Calculated properties

[HISS] a C dangling bond (backed by three C) near the interface of SiO2 on diamond(111), 0.7 Å into the diamond from interface 1, total charge +1, reaction: C-H + H on an anion → bare C + H2 (remark: one path at one site in one model; not checked against measurements): forward barrier height = 3.57 eV, barrier height for the reverse reaction = 0.30 eV, reaction energy ΔEr (EFS − EIS) = 3.28 eV
[rev-vdW-DF2//r2SCAN+rVV10] low-cristobalite SiO2(101) carrying 4.9 single (Q³) SiOH groups per 100 Å², reaction In-O-H* + SiMe3(NMe2) → In-O-SiMe3* + HNMe2 (next cycle's ligand exchange; following O-H* + InMe3 → O-InMe2* + CH4 and then O-InMe2* + H2O → O-InMe(OH)* + CH4 and then O-InMe(OH)* + H2O → O-In(OH)2* + CH4; the grafted In is bonded to one O and one OH of the surface), in-plane supercell area of 1.63 nm² (remark: r2SCAN+rVV10 missed its lab check on barriers; a higher saddle may lie on the way; a lower path may exist; the saddle covers only a later part of the step; the saddle covers only part of the step; the starting surface has a lower form): backward activation energy from the adsorbed product complex = 1.36 eV
[PBEsol on rescaled r2SCAN geometries] MoSi2 (molybdenum disilicide) [I4/mmm], bound P–vacancy pair, with the vacancy on the Mo site,, P coordinated by 7 Si and 1 Mo, vacancy formation energy included, P referenced to P2 gas and removed Mo to elemental Mo (remark: not checked against measurements; vacancy energies converge slowly with the cell's size in this crystal): energy of solution ΔE_sol (ZPE not included) = 4.14 eV, ZPE-corrected solution energy (ZPE from r2SCAN) = 4.17 eV
[r2SCAN meta-GGA] sinoite (disilicon dinitride oxide), Si-site B complexed with a N-on-O antisite, most favourable atomic arrangement for each defect charge (remark: not checked against measurements): (+1/0) defect level above the top of the valence band = 0.03 eV, pressure derivative of the (+1/0) level position above the valence-band maximum = -20 meV/GPa, ∂(E_CBM − ε(+1/0))/∂P = 86 meV/GPa
[CCSD(T)//ωB97X-D3(BJ)] gas-phase dissociative electron attachment e⁻ + MoCp(NO) → Mo(NO) + Cp⁻ (remark: not checked against measurements; some of this molecule's thresholds have a large triples correction; a ground state's spin is unsure): thermochemical threshold at 0 K = 2.00 eV
[HSE06 hybrid DFT] oxygen vacancy with incorporated nitrogen near the interface between amorphous HfO2 and the amorphous SiO2 beneath it, 5.5 Å from interface 1 on the amorphous HfO2 side (remark: one site in one model; not checked against measurements): N binding energy at fixed charge state q = +1 (free-atom reference, positive = bound) = 3.48 eV, N binding energy at fixed charge state q = 0 (free-atom reference, positive = bound) = 5.87 eV, nitrogen binding energy (positive when bound, relative to the free atom) for EF at the bottom of the conduction band of amorphous HfO2 = 9.05 eV
[r2SCAN meta-GGA] amorphous Ga-Zn oxide (Ga:Zn = 1:5), Ga atom (with a share of the trapped electrons; neighbours O at 1.88, 1.90 and 1.91 Å; nearest metal Ga at 2.55 Å; 1.47 Å from the defect) at an O vacancy (charge 0; the missing O was bonded to 2 Ga and 1 Zn; nearest metals Ga at 1.5 Å, Ga at 1.5 Å, Zn at 2.1 Å, Zn at 3.0 Å and Zn at 3.4 Å) (remark: a learned potential made the glass): increase in s-electron count within the atomic sphere relative to the same atom without the defect = 0.08
[r2SCAN ΔSCF on HSE06 geometries] nitrided SiO2 on 4H-SiC(11-20), Si atom (bonded to 4 O at 1.60 to 1.64 Å; 6.1 Å from the defect's centre; 3.5 Å into the amorphous SiO2 from the other interface) at interstitial H (charge +1; 3.1 Å into the amorphous SiO2 from the interface) in a stack (remark: atoms' shifts narrowly missed their lab check; one small model of the interface; the frozen core made Si's shifts 12% too large in test molecules): ΔBE (Si 2p, same atom, with defect minus without) = 0.48 eV